MgCoB [P4/nmm]
functional: r2SCAN
N(E) within ~0.4 eV of E_F: 0.249 states/eV per atom

AuAs₂OF₁₁ [P1], intermediate pair configuration
functional: BEEF-vdW
N(E) within ~0.4 eV of E_F: 0.038 states/eV per atom

TiVNi₂Si₄ [I4/mmm]
functional: LDA
N(E) within ~0.4 eV of E_F: 0.651 states/eV per atom

Ba₂Au₃Cu [Fmmm]
functional: r2SCAN
N(E) within ~0.4 eV of E_F: 0.392 states/eV per atom

Sc2AuAg3 [P4mm], W substituting for Sc (next to 9 Ag and 1 Au), 1 in 8
functional: HISS
N(E) within ~0.4 eV of E_F: 0.261 states/eV per atom

ZrTiFe₂H₂ [C2/m]
functional: WC
N(E) within ~0.4 eV of E_F: 0.667 states/eV per atom

SrBiAs [Cmcm], As_{Bi}⁰, 30 atoms per supercell
functional: r2SCAN+rVV10
remark: doubtful: the cells may differ in a second way, such as a distortion that only some of them made, so their differences needn't come from the stated change
N(E) within ~0.4 eV of E_F: 0.344 states/eV per atom

Mg₅Ag₂Zn [Pbam]
functional: LDA
N(E) within ~0.4 eV of E_F: 0.282 states/eV per atom

IrRh₃ [I4/mmm], Mn_{Rh} (site 1 of 2), site fraction 1/24
functional: r2SCAN+rVV10
N(E) within ~0.4 eV of E_F: 1.117 states/eV per atom
spin polarisation of the electronic states near the Fermi level: 0.12 %
max. atomic spin moment m_s: 3.742 μ_B

AgF2 [Immm]
functional: rev-vdW-DF2
N(E) within ~0.4 eV of E_F: 0.618 states/eV per atom

YPt₃P [I4mm], Y_{Pt}⁰ (12-fold site), 25 atoms per supercell
functional: r2SCAN
N(E) within ~0.4 eV of E_F: 0.398 states/eV per atom

Mn₂B [I4/mcm], P_{B}, site fraction 1/8
functional: LDA
N(E) within ~0.4 eV of E_F: 1.051 states/eV per atom

Co3Pd4Ni [P-6m2], Ag substituting for Pd (site 2 of 2), 25% Ag
functional: HSE06
N(E) within ~0.4 eV of E_F: 0.384 states/eV per atom
spin polarisation of the electronic states near the Fermi level: -35.57 %
total magnetization of the cell: 7.95 μ_B
max. atomic spin moment m_s: 2.307 μ_B

Hf₅TiN₆ [P2/m], O_{N} (site 4 of 4), site fraction 1/12
functional: r2SCAN+SOC
N(E) within ~0.4 eV of E_F: 0.328 states/eV per atom

TaNb₂Fe₈Al [P3m1], V_{Nb}⁰ (next to 1 Al, 12 Fe and 3 Ta), 36 atoms per supercell
functional: PBEsol
N(E) within ~0.4 eV of E_F: 1.132 states/eV per atom
spin polarisation of the electronic states near the Fermi level: -2.28 %
total magnetization of the cell: 26.08 μ_B
max. atomic spin moment m_s: 1.464 μ_B

SrIrCuZn [R3m], V_{Sr}⁰, 32 atoms per supercell
functional: r2SCAN
N(E) within ~0.4 eV of E_F: 0.419 states/eV per atom